DFT results

| Crystal | Space group | System | Theory | Remark | Result |
|---|---|---|---|---|---|
| amorphous Al2O3/amorphous InGaZn4O7 heterostructure | - | O atom (bonded to 1 H at 0.97 Å, 1 Al at 1.80 Å and 1 Zn at 2.01 Å; bonded to the added H; 0.1 Å into the amorphous InGaZn4O7 from the interface) at C on O's site with added H (charge 0; spin moment 1 μB; 1.4 Å into the amorphous InGaZn4O7 from the interface) in a stack | r²SCAN ΔSCF on HSE06 geometries | atoms' shifts narrowly missed their lab check; one small model of the interface; the mean of any spin-split line; includes a wider rearrangement of the stack; a lower structure may be missing | O 1s core-level shift (CLS) referenced to the same atom in the defect-free cell 1.99 eV |
| amorphous gallium zinc oxide with an atomic Ga:Zn ratio of 1:1 | - | O atom (neighbours Ga at 1.90 Å (which has 4 O), Zn at 1.97 Å (3 O), Zn at 2.05 Å (4 O), Zn at 2.13 Å (4 O); 3.48 Å from the defect) at interstitial H (charge -1; as H on metal; nearest metals Zn at 1.7 Å, Zn at 1.9 Å, Zn at 2.3 Å, Zn at 2.8 Å and Zn at 3.0 Å) | LAK ΔSCF on r²SCAN geometries | not checked against measurements; a learned potential made the glass; usually not the lowest form at this charge; includes a lasting rearrangement of the glass; without the cell's charged background, about 0.2 eV higher per unit of positive charge | O 1s core-level shift (CLS) from the mean O binding energy in the pristine film 0.25 eV |
| monoclinic HfO2(010) between TiN(001) electrodes with 7.5 more O per nm² | - | O atom (bonded to 2 Ti at 1.73 to 2.19 Å and 1 Hf at 2.10 Å; 3.0 Å from the defect's centre; 2.1 Å into the monoclinic HfO2(010) from the electrode's outer plane) at Al on Hf's site (3.4 Å into the monoclinic HfO2(010) from the electrode's outer plane) in a stack | PBEsol ΔSCF on r²SCAN geometries | atoms' shifts narrowly missed their lab check; one small model of the interface | O 1s core-level shift (CLS) referenced to the same atom in the defect-free cell 0.03 eV; O 1s chemical shift due to initial-state effects, relative to the same atom in the defect-free system 0.23 eV; final-state relaxation contribution to the O 1s BE shift vs. the same atom with no defect -0.20 eV |
| InGaZnO4 (amorphous, quench rate = 3 K/ps) | - | O atom (neighbours Ga at 1.82 Å (which has 4 O), Zn at 2.03 Å (4 O), In at 2.10 Å (6 O)), pristine, quenched model 5 | r²SCAN ΔSCF | not checked against measurements; a learned potential made the glass | O 1s core-level shift (CLS) from the mean O binding energy in the pristine film -0.04 eV |
| monoclinic hafnium oxide | - | Ba_Hf center, charge -2, atom: O with 2 Hf at 1.94 to 2.04 Å and 1 Ba at 2.40 Å, 2.4 Å from the defect | PBEsol ΔSCF on r²SCAN geometries | such values missed their lab check | O 1s BE shift referenced to the same crystallographic site in the pristine host -1.04 eV; O 1s core-level binding energy shift relative to the average over O sites in the perfect crystal -1.28 eV |
| amorphous mixed oxide of indium, gallium and zinc in the atomic proportions 2:1:2 | - | O atom (neighbours Zn at 2.01 Å (which has 4 O), Zn at 2.03 Å (4 O), In at 2.14 Å (5 O), In at 2.31 Å (4 O); 2.43 Å from the defect) at an O vacancy (charge 0; the missing O was bonded to 3 In and 1 Ga; nearest metals Ga at 1.6 Å, In at 1.9 Å, In at 2.4 Å, In at 2.4 Å and Ga at 3.5 Å) | r²SCAN ΔSCF | not checked against measurements; a learned potential made the glass | O 1s core-level shift (CLS) from the mean O binding energy in the pristine film -0.04 eV |
| rhombohedral perovskite lanthanum aluminate | - | (V_O–V_La) defect complex, charge -1, atom: O with 2 Al at 1.86 Å and 3 La at 2.54 to 2.65 Å, 2.7 Å from the defect | PBEsol ΔSCF on r²SCAN geometries | such values missed their lab check | O 1s core-level binding energy shift from the defect-free crystal -0.32 eV |
| SiO2 on Si(001) (model 3) | - | O atom (bonded to 2 Si at 1.60 Å with an angle of 163°; 5.5 Å from the defect's centre; 3.6 Å into the amorphous SiO2 from the interface) at interstitial H (charge +1; 4.8 Å into the amorphous SiO2 from the interface) in a stack | HSE06 ΔSCF | atoms' shifts narrowly missed their lab check; one small model of the interface | O 1s core-level shift (CLS) referenced to the same atom in the defect-free cell 0.55 eV |
| SiO2/4H-SiC structure with polar interfaces | - | O atom (bonded to 2 Si at 1.59 to 1.63 Å with an angle of 127°; 1.6 Å from the defect's centre; 2.8 Å into the amorphous SiO2 from the interface at the Si face (0001) of 4H-SiC) at a Si dangling bond (backed by three O) (charge +1; 4.3 Å into the amorphous SiO2 from the interface at the Si face (0001) of 4H-SiC) in a stack | PBEsol ΔSCF on HSE06 geometries | atoms' shifts narrowly missed their lab check; one small model of the interface | O 1s binding energy shift relative to the average inside the defect-free amorphous SiO2 1.25 eV; O 1s initial-state shift with respect to the average binding energy in the interior of the amorphous SiO2 without the defect 1.42 eV; final-state contribution to the O 1s core-level shift relative to the mean line inside defect-free amorphous SiO2 -0.17 eV |
| α-alumina | R-3c | (V_Al–Ga_Al) defect complex, charge -3, atom: O with 3 Al at 1.76 to 1.85 Å, 2.1 Å from the defect | PBEsol ΔSCF on r²SCAN geometries | such values missed their lab check | O 1s core-level binding energy shift from the defect-free crystal -1.97 eV |
| SiO2/relaxed Si0.5Ge0.5(001) | - | O atom (bonded to 2 Si at 1.62 to 1.63 Å with an angle of 148°; 4.8 Å into the amorphous SiO2 from the interface) in a stack | r²SCAN ΔSCF on HSE06 geometries | atoms' shifts narrowly missed their lab check; one small model of the interface; the alloy is an ordered stand-in | ΔBE(O 1s) vs. the amorphous SiO2 interior mean 0.05 eV |
| amorphous indium zinc oxide with an atomic In:Zn ratio of 1:3 | - | O atom (neighbours Zn at 1.98 Å (which has 4 O), In at 2.06 Å (5 O), Zn at 2.07 Å (4 O), In at 2.17 Å (5 O); 3.47 Å from the defect) at an O vacancy (charge +2; the missing O was bonded to 1 In and 3 Zn; nearest metals Zn at 1.7 Å, In at 2.0 Å, Zn at 2.6 Å, Zn at 3.1 Å and Zn at 3.2 Å) | LAK ΔSCF on r²SCAN geometries | not checked against measurements; a learned potential made the glass; without the cell's charged background, about 0.2 eV higher per unit of positive charge | O 1s core-level shift (CLS) from the mean O binding energy in the pristine film -0.51 eV |
| bixbyite In2O3 | Ia-3 | C on O's site next to Ga on In's site, charge +2, on the In site with 6 O at 2.13 to 2.23 Å, atom: O with 1 C at 1.28 Å and 2 In at 2.26 to 2.40 Å, 1.3 Å from the defect | HSE06 ΔSCF on r²SCAN geometries | such values missed their lab check; less sure, as charge may have moved towards the hole | O 1s core-level binding energy shift from the defect-free crystal 3.11 eV |
| monoclinic gallium oxide | - | Ca_Ga center, charge -1, on the Ga site with 6 O at 1.94 to 2.07 Å, atom: O with 2 Ga at 1.79 Å and 1 Ca at 2.16 Å, 2.2 Å from the defect | r²SCAN ΔSCF | such values missed their lab check | O 1s BE shift referenced to the same crystallographic site in the pristine host -1.06 eV; O 1s core-level binding energy shift relative to the average over O sites in the perfect crystal -0.94 eV; initial-state contribution to the O 1s core-level shift relative to the same site in the perfect crystal -1.20 eV; final-state relaxation contribution to the O 1s BE shift from the perfect-lattice value at the same site 0.14 eV |
| low quartz (silica) | - | (O_i–Hf_Si) defect complex, charge 0, atom: O with 1 O at 1.54 Å, 1 Si at 1.69 Å and 1 Hf at 2.14 Å, bonded to the defect's own O | PBEsol ΔSCF on r²SCAN geometries | such values missed their lab check; less sure, as charge may have moved towards the hole | O 1s core-level binding energy shift from the defect-free crystal 1.39 eV |
| bare Co(0001) | - | O atom (in ClMoO2; bonded to Mo) of reacted MoO2Cl2 (split into ClMoO2 (on Co) and Cl (on Co)), coverage 1.19 per nm² | PBEsol ΔSCF on r²SCAN+rVV10 geometries | not checked against measurements; other products may be lower | ΔEB(O 1s) relative to Mo-bonded O in MoO2Cl2 gas with the surface's pre-adsorption work function added -3.40 eV |